DFT results

Compound & Symmetry & System & experiment & Method & Remark & Result \\
\hline
monoclinic AsGa$_{6}$P$_{4}$Sb & Cm & - & - & rVV10 & doubtful: it includes the strain energy of another functional's geometry & heat of formation -0.30 eV atom⁻¹ \\
Ga2Al2N3As & Cm & - & - & DFT (PBE) & - & D(E) averaged from about 0.2 eV below to about 0.2 eV above E$_{F}$ 0.094 states/eV per atom \\
NaBr & Pm-3m & - & NaBr (Fm-3m): band gap = 7.7 eV (single crystal) & revPBE & - & calculated E$_{gap}$ 3.12 eV \\
cubic AlIn$_{3}$P$_{4}$ & P$\bar{4}$3m & +1.2% biaxial strain in the (001) plane & - & DFT (PBE) & - & hole effective mass m$_{h}$* harmonically averaged over directions 0.184 m_0; strain energy 2.062 meV/atom; mean in-plane stress (negative in compression) 1.088 GPa \\
hexagonal Br$_{3}$N$_{3}$Ni$_{2}$Sc$_{2}$ & P$\bar{6}$m2 & - & - & DFT-LDA & - & D(E) averaged from about 0.2 eV below to about 0.2 eV above E$_{F}$ 0.752 states/eV per atom; spin polarisation in the vicinity of the Fermi level 8.34 %; maximum site-projected spin moment 0.475 μB \\
tetragonal O$_{5}$SbTa & I4mm & - & - & r2SCAN meta-GGA & - & lowest Γ-point phonon frequency excluding acoustic modes (imaginary reported as negative) -161.3 1/cm \\
Ba2PTaO6 & P4/mmm & - & - & DFT-LDA & - & bulk modulus B 156 GPa \\
tetragonal Hf$_{2}$O$_{9}$Sr$_{3}$Ta & P4/mmm & - & - & r2SCAN meta-GGA & - & D(E) averaged from about 0.4 eV below to about 0.4 eV above E$_{F}$ 0.145 states/eV per atom \\